Calculated properties

Q: What does TASK give for substitutional In on an Al site near the amorphous Al2O3/amorphous InGa3Zn2O8 interface (a-InGa3Zn2O8 side, 0.1 Å from interface 1, site with 5 O nearest neighbors) (remark: one site in one model; shallow levels aren't counted)?
A: The stable charge across the gap of amorphous InGa3Zn2O8 is 0.00 e.